Computed values

NO on OH/H-terminated Si(100)-(2×1), one of each per dimer, with the OH groups all on one side of the dimer row, coverage 0.85 per nm², reacted: its N on 2 Si, its O on 1 Si, inserted into a surface bond, and in the surface 2 Si-Si bonds opened / rev-vdW-DF2//r²SCAN+rVV10 (remark: not checked against measurements; other products may be lower) / E_ads for reactive adsorption from the gas phase (negative if exothermic) -1.73 eV
polar Pca2₁ Hf0.5Zr0.5O2 containing Sb on 12.5% of cation sites together with compensating O-site vacancies on 3.12% of O sites, zero stress, single Hf14Zr14Sb4O62 SQS, single domain, axis 1 ∥ long axis, axis 3 ∥ P (fluorite reference) / GGA-PBEsol (remark: not checked against measurements) / elastic tensor component C44 75 GPa / elastic tensor component C55 49 GPa / elastic tensor component C66 95 GPa
titanium aluminum nitride (Ti2AlN) (space group P6_3/mmc, #194), V_Ti–H complex / RPBE on rescaled r²SCAN geometries (remark: not checked against measurements) / base-10 logarithm of the number of vacancies per host atom needed to bind half of the hydrogen atoms at 100 °C -5.5 / base-10 logarithm of the number of vacancies per host atom needed to bind half of the hydrogen atoms at 400 °C -3.2 / base-10 logarithm of the number of vacancies per host atom needed to bind half of the hydrogen atoms at 800 °C -2.1
Al(CH2CHCH2)I* → AlI* + CH2CHCH2* on Al/Co-terminated CoAl(110) / harmonic transition-state theory on optB88-vdW//rev-vdW-DF2 (remark: the same calculation in rev-vdW-DF2 missed its lab check on barriers; an earlier saddle may be higher) / log10(kf/s⁻¹) at 200 °C 10.2 / log10(kf/s⁻¹) at 300 °C 10.8 / log10(kf/s⁻¹) at 400 °C 11.1 / base-10 logarithm of the per-site reverse rate constant in s⁻¹ at 300 °C and unit coverages 8.9
a free-standing (100) film of 2 cation layers cut from α-PbO2-type (Pbcn) TiO2, indexed on a 4.5 × 5.5 × 4.9 Å cell, bare / r²SCAN+rVV10 (remark: not checked against measurements; these methods wrongly put other TiO2 phases below rutile) / energy of the bulk counterpart above bulk rutile (P42/mnm) -26.6 meV per cation
wurtzite GaN, silicon replacing gallium (Si(Ga)), charge +1, atom: Ga with 4 N at 1.94 to 2.01 Å, 3.2 Å from the defect / PBEsol ΔSCF on r²SCAN geometries (remark: such values missed their lab check, which had only other elements) / Ga 2p core-level shift (CLS) referenced to the ideal bulk crystal 0.52 eV
reaction Ti(N(CH3)2)* → Ti* + N(CH3)2* on N/Ti-terminated TiN(100) / optB88-vdW//rev-vdW-DF2 (remark: this method puts whole depositions too far uphill) / reaction energy with each species adsorbed separately 1.16 eV
Cu monomer on W(110) with a quarter of the first-layer atoms replaced by Zr / r²SCAN+rVV10 (remark: the added element's arrangement is assumed) / nearest-neighbor W distance at the lowest-energy site 2.56 Å / perpendicular height over the clean surface's highest atom, in the most favorable site 1.56 Å / Bader charge at the most stable site -0.35 e / adatom local spin magnetic moment, magnitude, by Hirshfeld analysis at the energetically most favorable site 0.00 Bohr magnetons
α-cristobalite SiO2(101) with 2.4 OSiMe3 and 2.4 OH per nm², etch step (*O)Si(CH3)3 + HF(g) → (*O)SiF(CH3)2 + CH4(g) (HF replacing CH3), 1.63 nm² cell / RPBE//r²SCAN+rVV10 (remark: not checked against measurements; a better way to the gas may need less) / desorption energy of the gaseous reaction product -0.12 eV
bare Ru(0001) surface, ordered monolayer of the thiol C6H6S (R-SH → RS* + ½ H2, R = phenyl), Γ = 3.97 molecules nm⁻², 2/cell / optB88-vdW on rev-vdW-DF2 geometries (remark: not checked against measurements) / average reaction energy per adsorbate (uncoated surface and gas as reference, negative = favourable) -2.44 eV
β-Si3N4(0001) terminated with 6.0 NH2 and 6.0 NH groups per nm², reaction N-H* + SiH2I2 → N-SiH2I* + HI (first ligand exchange), 1.50 nm² surface cell / transition-state theory on r²SCAN+rVV10 (remark: this method missed its lab check on barriers; the products lie above the transition state) / log k (base 10, s⁻¹) referenced to the adsorbed state, T = 300 °C 10.5 / log k (base 10, s⁻¹) referenced to the adsorbed state, T = 400 °C 10.8
the reaction MoCp(CO)2(NO)* → MoCp(CO)(NO)* + CO* on Mo(110) precovered with 1.1 (Cp) per nm², 1.75 nm² cell / RPBE//rev-vdW-DF2 (remark: the barrier may be too high, as the path starts above the reactants' lowest state; the clean surface's value is doubtful) / coverage-induced shift of the transition-state energy from its clean-surface value, both relative to the gas phase 0.05 eV
amorphous In-Ga-Zn-O (In:Ga:Zn = 1:3:6), Zn atom (neighbours O at 1.90, 2.13, 2.15 and 2.41 Å; nearest metal Ga at 2.72 Å; 1.62 Å from the defect) at an O vacancy (charge +1; the missing O was bonded to 1 Ga and 2 Zn; nearest metals Zn at 1.6 Å, Ga at 1.8 Å, Zn at 2.4 Å, Zn at 2.6 Å and Ga at 2.8 Å) / HSE06 on r²SCAN geometries (remark: a learned potential made the glass; this form is never the stable one in HSE06) / s-channel spin population in the atom's projector augmented-wave sphere 0.048 electrons / l = 1 projected spin population in the atom's PAW augmentation sphere 0.040 electrons / nd↑ − nd↓ in the atom's PAW sphere 0.012 electrons
free-standing ZrO2 slab (parent phase: polar orthorhombic Pca21, orientation: (100), cation layers: 6), polar c axis, coverage of 2 H2O per 26 Å² on each face / LDA on r²SCAN+rVV10 geometries (remark: not checked against measurements; sensitive to the arrangement of H) / magnitude of the vacuum-level step across the film 0.00 eV
interstitial B at the (211) twin boundary in C11b MoSi2, one solute atom per 0.85 nm² / RPBE (remark: not checked against measurements) / Rice-Wang ΔW_sep per solute, most favorable free-surface site on either side of the fracture (< 0 embrittling) -0.94 eV
zinc blende InP, indium-site vacancy (V(In)), charge -1, spin 1, about C2v symmetry, nucleus: In with 4 P at 2.55 to 2.57 Å, 2.56 Å from the atom with the most spin, mean of 6 alike / DD-PBE0 on HSE06 geometries (remark: a lower, rearranged state exists; the ground state is unsure; the isotropic part lacks core polarization) / ¹¹⁵In isotropic hyperfine constant -44.1 MHz / ¹¹⁵In anisotropic HF coupling A_aniso (A∥ = A_iso + 2A_aniso) 1.49 MHz